Q: What does LAK on r2SCAN geometries give for a Ga atom (bonded to 4 O; 3.41 Å from the defect) at an O vacancy (charge +2; the missing O was bonded to 3 Ga; nearest metals Ga at 2.0 Å, Ga at 2.2 Å, Ga at 2.6 Å, Ga at 3.1 Å and Ga at 3.4 Å) in amorphous Ga2O3 (remark: such values missed their lab check; a learned potential made the glass)?
A: The ⁷¹Ga C_Q is 18.6 MHz.

Task: estimate the r2SCAN meta-GGA result for a Ga atom (bonded to 4 O; 2.91 Å from the defect) at an O vacancy holding two H (charge 0; as two H on metals; the missing O was bonded to 2 In and 1 Ga; nearest metals Ga at 2.0 Å, In at 2.0 Å, In at 2.2 Å, Ga at 3.2 Å and Ga at 3.4 Å) in a-In–Ga–Zn–O with cation ratio In:Ga:Zn = 3:2:1 (remark: such values missed their lab check; a learned potential made the glass).
Answer: ⁷¹Ga C_Q 23.5 MHz and electric field gradient asymmetry parameter 0.86

Task: estimate the r2SCAN meta-GGA result for a Ga atom (bonded to 4 O; to 5 O without the defect; 2.16 Å from the defect) at an O vacancy (charge +2; the missing O was bonded to 3 Ga; nearest metals Ga at 1.9 Å, Ga at 2.2 Å, Ga at 2.8 Å, Ga at 3.0 Å and Ga at 3.3 Å) in In-Ga-O in the amorphous phase (In:Ga at. ratio 1:5) (remark: such values missed their lab check; a learned potential made the glass; includes a lasting rearrangement of the glass).
Answer: ⁷¹Ga C_Q -15.2 MHz and electric field gradient asymmetry parameter 0.71

Task: estimate the LAK on r2SCAN geometries result for a Ga atom (bonded to 4 O at 1.80 to 1.89 Å) (the highest in coupling of 3 such) in Ga-Zn-O in the amorphous phase (Ga:Zn at. ratio 5:1) (defect-free, quenched sample 7) (remark: such values missed their lab check; a learned potential made the glass).
Answer: ⁷¹Ga C_Q 30.1 MHz

Q: What does LAK on r2SCAN geometries give for a Ga atom (bonded to 4 O at 1.83 to 1.92 Å) (the lower in coupling of 2 such) in Ga-Zn-O in the amorphous phase (Ga:Zn at. ratio 1:1) (defect-free, quenched sample 5) (remark: such values missed their lab check; a learned potential made the glass)?
A: The ⁷¹Ga C_Q is 12.9 MHz.

Task: estimate the HSE06 on r2SCAN geometries result for a Ga atom (bonded to 4 O; 3.58 Å from the defect) at interstitial H (charge -1; as H on metal; nearest metals Ga at 1.7 Å, Ga at 1.9 Å, In at 3.3 Å, Ga at 3.4 Å and Ga at 3.4 Å) in amorphous In-Ga oxide (In:Ga = 1:2) (remark: such values missed their lab check; a learned potential made the glass; usually not the lowest form at this charge).
Answer: ⁷¹Ga C_Q 14.7 MHz

Q: What does HSE06 on r2SCAN geometries give for a Ga atom (bonded to 4 O and 1 H; to 4 O without the defect; 1.81 Å from the defect) at interstitial H (charge -1; as H on metal; nearest metals In at 1.7 Å, Ga at 1.8 Å, Ga at 2.5 Å, Zn at 3.1 Å and Ga at 3.4 Å) in a-In–Ga–Zn–O with cation ratio In:Ga:Zn = 1:2:1 (remark: such values missed their lab check; a learned potential made the glass; usually not the lowest form at this charge; includes a lasting rearrangement of the glass)?
A: The ⁷¹Ga C_Q is 18.8 MHz.

Task: estimate the r2SCAN meta-GGA result for a Ga atom (bonded to 5 O; 3.88 Å from the defect) at interstitial H (charge +1; as a hydroxyl; nearest metals Zn at 2.5 Å, In at 2.7 Å, In at 2.8 Å, In at 2.8 Å and In at 3.4 Å) in a-In–Ga–Zn–O with cation ratio In:Ga:Zn = 10:1:1 (remark: such values missed their lab check; a learned potential made the glass).
Answer: ⁷¹Ga C_Q 24.2 MHz and electric field gradient asymmetry parameter 0.12

Task: estimate the HSE06 on r2SCAN geometries result for a Ga atom (bonded to 4 O; 3.40 Å from the defect) at interstitial H (charge -1; as H on metal; nearest metals Ga at 1.7 Å, Ga at 1.8 Å, Ga at 2.6 Å, Zn at 2.7 Å and In at 3.1 Å) in a-In–Ga–Zn–O with cation ratio In:Ga:Zn = 1:4:1 (remark: such values missed their lab check; a learned potential made the glass; usually not the lowest form at this charge; the sign means little, as η is near 1).
Answer: ⁷¹Ga C_Q -4.7 MHz

Task: estimate the r2SCAN meta-GGA result for a Ga atom (bonded to 4 O; 3.84 Å from the defect) at an O vacancy (charge +2; the missing O was bonded to 4 Zn; nearest metals Zn at 2.2 Å, Zn at 2.5 Å, Zn at 2.6 Å, Ga at 3.3 Å and Ga at 3.6 Å) in amorphous In-Ga-Zn oxide (In:Ga:Zn = 1:1:2) (remark: such values missed their lab check; a learned potential made the glass).
Answer: ⁷¹Ga C_Q -12.6 MHz and electric field gradient asymmetry parameter 0.47

Q: What does LAK on r2SCAN geometries give for a Ga atom (bonded to 4 O; 2.78 Å from the defect) at an O vacancy holding one H (charge -1; as H on metal; the missing O was bonded to 3 In and 1 Ga; nearest metals Ga at 2.0 Å, In at 2.3 Å, In at 2.3 Å, In at 2.4 Å and Ga at 2.8 Å) in a-In–Ga–Zn–O with cation ratio In:Ga:Zn = 2:3:1 (remark: such values missed their lab check; a learned potential made the glass; it may ionize in a larger cell; metals trap two of the electrons, and in HSE06 such forms are almost never as stable as charge +1; includes a lasting rearrangement of the glass)?
A: The ⁷¹Ga C_Q is -11.8 MHz.

Task: estimate the LAK on r2SCAN geometries result for a Ga atom (bonded to 4 O; 2.80 Å from the defect) at interstitial H (charge -1; as H on metal; nearest metals Zn at 1.8 Å, In at 2.0 Å, Zn at 2.6 Å, Ga at 2.8 Å and Ga at 2.9 Å) in a-In–Ga–Zn–O with cation ratio In:Ga:Zn = 1:3:2 (remark: such values missed their lab check; a learned potential made the glass; usually not the lowest form at this charge).
Answer: ⁷¹Ga C_Q 6.0 MHz

Task: estimate the LAK on r2SCAN geometries result for a Ga atom (bonded to 4 O; 3.34 Å from the defect) at interstitial H (charge -1; as a hydroxyl; nearest metals Ga at 2.4 Å, Ga at 2.6 Å, Zn at 2.6 Å, Zn at 2.8 Å and Zn at 3.0 Å) in Ga-Zn-O in the amorphous phase (Ga:Zn at. ratio 1:2) (remark: such values missed their lab check; a learned potential made the glass; metals trap two of the electrons, and in HSE06 such forms are almost never as stable as charge +1; the sign means little, as η is near 1).
Answer: ⁷¹Ga C_Q 23.1 MHz

Q: What does r2SCAN meta-GGA give for a Ga atom (bonded to 4 O; 3.23 Å from the defect) at interstitial H (charge +1; as a hydroxyl; nearest metals Ga at 2.5 Å, Ga at 2.5 Å, In at 2.8 Å, In at 2.8 Å and Ga at 3.2 Å) in amorphous-phase InGaZnO4 (remark: such values missed their lab check; a learned potential made the glass; includes a lasting rearrangement of the glass)?
A: The ⁷¹Ga C_Q is -31.8 MHz and the electric field gradient asymmetry parameter is 0.74.

Task: estimate the LAK on r2SCAN geometries result for a Ga atom (bonded to 4 O; 3.53 Å from the defect) at an O vacancy holding one H (charge -1; as H on metal; the missing O was bonded to 3 Ga; nearest metals Ga at 1.5 Å, Ga at 2.0 Å, Zn at 2.7 Å, Ga at 2.8 Å and Zn at 3.4 Å) in Ga-Zn-O in the amorphous phase (Ga:Zn at. ratio 2:1) (remark: such values missed their lab check; a learned potential made the glass; metals trap two of the electrons).
Answer: ⁷¹Ga C_Q 22.2 MHz

Q: What does LAK on r2SCAN geometries give for a Ga atom (bonded to 5 O; 3.70 Å from the defect) at interstitial H (charge -1; as H on metal; nearest metals Zn at 1.8 Å, Ga at 1.8 Å, Zn at 2.2 Å, Zn at 2.5 Å and Zn at 2.7 Å) in a-In–Ga–Zn–O with cation ratio In:Ga:Zn = 1:1:4 (remark: such values missed their lab check; a learned potential made the glass; usually not the lowest form at this charge)?
A: The ⁷¹Ga C_Q is -10.3 MHz.